First-principles data

[SevenNet-0 (machine-learned potential)] F8Mg3Pb (Pm-3m) (remark: doubtful: the cell is unstable against strain in DFT): C11 = 182.8 GPa, C12 = 56.27 GPa, C44 = -27.33 GPa
[PET-MAD-S 1.6 (machine-learned potential)] Nb2P3Ta (I4/mmm): C11 = 249.3 GPa, C12 = 157.2 GPa, C13 = 96.58 GPa, C33 = 180.7 GPa, C44 = -62.56 GPa
[PBE] W (Fm-3m) (remark: doubtful: the cell is unstable against strain in DFT): C11 = 74.05 GPa, C12 = 389.7 GPa, C44 = -140.2 GPa
[PET-OMAD-S+D3(BJ) (machine-learned potential)] beta-N4Sn3 (P63/m): C11 = 143.1 GPa, C12 = 111.8 GPa, C13 = 72.31 GPa, C33 = 253.1 GPa, C44 = -14.20 GPa
[MACE-MPA-0 (machine-learned potential)] PbMg3S4 (R3m): C11 = 55.96 GPa, C12 = 45.64 GPa, C13 = 29.96 GPa, C33 = 82.87 GPa, C44 = -20.97 GPa
[PET-OMat-S (machine-learned potential)] KCuMoN2 (P-4m2): C11 = 142.8 GPa, C12 = 114.4 GPa, C13 = 19.69 GPa, C33 = 94.95 GPa, C44 = -8.15 GPa
[PET-OMAD-S (machine-learned potential)] cuprite-type Ag2O (Pn-3m): C11 = 79.58 GPa, C12 = 86.68 GPa, C44 = -2.71 GPa
[MACE-MPA-0 (machine-learned potential)] CdSe2Sn (P-4m2) (remark: doubtful: the cell is unstable against strain in DFT): C11 = 34.67 GPa, C12 = 24.31 GPa, C13 = 27.56 GPa, C33 = 35.92 GPa, C44 = -28.55 GPa
[PET-OMAD-S (machine-learned potential)] Bi4CZr4 (I4/mmm): C11 = 81.28 GPa, C12 = 44.33 GPa, C13 = 51.33 GPa, C33 = 118.6 GPa, C44 = -5.09 GPa
[PET-OMAD-S (machine-learned potential)] AgIn2Zn (Fm-3m), in the Mg2AgZn lattice: C11 = 109.4 GPa, C12 = 135.8 GPa, C44 = 12.67 GPa
[vdW-DF-C09] In2NSb (P-4m2): C11 = 34.05 GPa, C12 = 94.96 GPa, C13 = 62.99 GPa, C33 = 68.80 GPa, C44 = 10.24 GPa
[MACE-MPA-0 (machine-learned potential)] Na2Li2OSe (R-3m): C11 = 22.75 GPa, C12 = 44.16 GPa, C13 = 23.30 GPa, C33 = 66.56 GPa, C44 = 22.69 GPa
[PBE] wurtzite AlSb (remark: doubtful): C11 = 91.76 GPa, C12 = 33.09 GPa, VRH Poisson's ratio = 0.260, aggregate compressional wave velocity V_P = 4.621 km/s [observed: AlSb (F-43m): Poisson's ratio = 0.26 (polycrystal, 298 K), longitudinal speed of sound = 4.91 km/s]
[PET-OMat-S (machine-learned potential)] FePd (Pm-3m) (remark: not the ground state): C11 = 80.64 GPa, C12 = 191.7 GPa, C44 = 77.27 GPa
[MACE-MPA-0 (machine-learned potential)] N2Na4ReS (P4/mmm): C11 = 207.5 GPa, C12 = 47.93 GPa, C13 = 16.97 GPa, C33 = 60.88 GPa, C44 = -59.87 GPa
[MACE-MPA-0 (machine-learned potential)] BaCa3 (Fm-3m), on the lattice of BaSr3: C11 = 6.95 GPa, C12 = 6.84 GPa, C44 = 8.56 GPa